compound	system	method	closest C(ads)–Rh(surf) contact [Å]	closest O(ads)–Rh(surf) contact [Å]	intramolecular C–H bond length of the adsorbed species [Å]	intramolecular C–O bond length of the adsorbed species [Å]	intramolecular O–H bond length of the adsorbed species [Å]
CHOH adsorbed on the (111) face of rhodium with an existing adlayer of 1.9 acac/nm²	1.57 nm² cell, acac: acetylacetonate	rev-vdW-DF2	2.01	2.26	1.11	1.42	1.04